Simulation summary

When Sn4H8N2S2 [C2/c] is calculated with r2SCAN+rVV10, the mean distance d_avg of the 2 nearest atoms from the Sn site is 1.711 Å.